{"formula": "pristine rutile TiO₂(110) after substitution of 2 Br for each of 2.6 O/nm²", "case": "periodic surface cell, 1.15 nm² in area", "xc": "r2SCAN+rVV10", "remark": "a rebuilt layer, which a real surface needn't reach; sensitive to the slab's thickness", "mean Bader charge (added Br bonded to 2 Ti) [e]": -0.53, "mean Br-Ti bond length (added Br bonded to 2 Ti) [Å]": 2.585}
{"formula": "a single Rh adatom on Rh(111) with Sn in a quarter of its top layer", "xc": "RPBE", "remark": "the same calculation in r2SCAN+rVV10 missed its lab check on metal adatoms; the added element's arrangement is assumed", "adsorption energy from the free atom (negative if bound) [eV]": -3.477}
{"formula": "isolated slab with 6 metal-atom layers built from bulk ferroelectric Pca21 Hf₀.₅Zr₀.₅O₂ in the (001) orientation", "case": "alternating hafnium and zirconium planes, polar direction c, 1 by 2 cell of area 53 Å² in which the positive face gains 3 F⁻ and the negative face has 3 O replaced by F", "xc": "PBEsol on r2SCAN+rVV10 geometries", "remark": "not checked against measurements; includes the effect of the field from its faces' net charge; it may have no barrier to the lower form; rough, as the bare film leaves this phase; only metastable", "energy change from the bare film (per pair of charges put on the faces, taking up HF and giving off H2O, negative if favorable) [eV]": -2.362}
{"formula": "diamond cubic silicon", "sg": "No. 227", "case": "defect pair of aluminum at a substitutional site and interstitial iron, lowest formation energy configuration for each q", "xc": "DD-r2SCAN", "lowest principal value of the elastic dipole (positive if it expands the crystal) (charge 0) [eV]": 4.1, "middle principal value of the elastic dipole (positive if it expands the crystal) (charge 0) [eV]": 4.9, "highest principal value of the elastic dipole (positive if it expands the crystal) (charge 0) [eV]": 6.6}
{"formula": "amorphous In-Ga-Zn oxide (In:Ga:Zn = 1:1:2)", "case": "O atom (bonded to 2 Ga and 1 Zn; 3.94 Å from the defect) at interstitial H (charge -1; as a hydroxyl; nearest metals Zn at 2.6 Å, Zn at 2.6 Å, Ga at 2.6 Å, Ga at 2.6 Å and In at 2.9 Å)", "xc": "LAK on r2SCAN geometries", "remark": "such values missed their lab check; a learned potential made the glass; metals trap two of the electrons, and in HSE06 such forms are almost never as stable as charge +1; includes a lasting rearrangement of the glass", "quadrupole coupling C_Q of ¹⁷O [MHz]": 3.56}
{"formula": "TiSi2", "sg": "Fddd", "case": "(111) surface, outer planes as cut: Ti/Ti/Si/Si at depths of 0.0/0.9/1.3/2.2 Å, axes: 4.8 × 8.3 × 8.5 Å", "xc": "rev-vdW-DF2", "remark": "not checked against measurements", "work function [eV]": 3.44, "experiment": "TiSi2 (Fddd): work function = 3.95 eV"}
{"formula": "pristine surface of amorphous InGaZnO₄", "case": "N atom (in C8H24N4Ta; bonded to 2 C and Ta, and to Ga of the surface) of the adsorbed product of the step Ta(NMe2)5 → Ta(NMe2)4* + NMe2*, surface coverage 0.86 nm⁻²", "xc": "r2SCAN on r2SCAN+rVV10 geometries", "remark": "one small patch, and a learned potential made the glass; the product may have lower forms", "Bader charge of N (ground state) [e]": -1.27, "Bader charge of N (with the core hole, counting its charge) [e]": -1.20, "adsorbate's gain of Bader electrons with the core hole (which overstates the charge transfer)": 0.26}
{"formula": "calcium–platinum neutral-atom pair in isolation", "case": "lowest electronic state found, head-on collision, vs. center-of-mass energy", "xc": "scalar-relativistic PBE0", "remark": "not checked against measurements; lacks spin-orbit coupling, which matters here", "distance of closest approach (at 1 eV) [Å]": 1.726, "distance of closest approach (at 3 eV) [Å]": 1.657, "distance of closest approach (at 10 eV) [Å]": 1.512, "distance of closest approach (at 30 eV) [Å]": 1.321, "distance of closest approach (at 100 eV) [Å]": 1.076}